α-Al2O3 (R-3c, rhombohedral), point defect H_i, net charge +1 e / r²SCAN (remark: such values missed their lab check, which had only other elements) / initial-state ΔBE(Al 2p) vs. defect-free crystal (single atom at r = 2.0 Å from defect center): 0.71 eV / initial-state ΔBE(Al 2p) vs. defect-free crystal (single atom at r = 2.1 Å from defect center): 0.50 eV / initial-state ΔBE(Al 2p) vs. defect-free crystal (single atom at r = 2.3 Å from defect center): 0.56 eV / initial-state ΔBE(Al 2p) vs. defect-free crystal (single atom at r = 2.4 Å from defect center): 0.40 eV / initial-state ΔBE(Al 2p) vs. defect-free crystal (single atom at r = 2.6 Å from defect center): 0.45 eV / initial-state ΔBE(Al 2p) vs. defect-free crystal (single atom at r = 2.9 Å from defect center): 0.66 eV
wurtzite AlN (P63mc, hexagonal), B_Al-V_N pair, net charge -1 e / r²SCAN (remark: such values missed their lab check, which had only other elements) / initial-state ΔBE(Al 2p) vs. defect-free crystal (single atom at r = 1.8 Å from defect center): -0.45 eV / initial-state contribution to the Al 2p XPS binding-energy shift from the pristine crystal, averaged over 2 atoms 2.5 Å from the defect centre: -0.28 eV / initial-state ΔBE(Al 2p) vs. defect-free crystal (single atom at r = 2.7 Å from defect center): -0.29 eV / initial-state ΔBE(Al 2p) vs. defect-free crystal (single atom at r = 2.9 Å from defect center): -0.31 eV / initial-state ΔBE(Al 2p) vs. defect-free crystal (single atom at r = 3.5 Å from defect center): -0.23 eV / initial-state Al 2p core-level binding-energy shift relative to the perfect crystal (single atom 3.6 Å from the defect center, lower value of the 2 inequivalent sites at that distance): -0.96 eV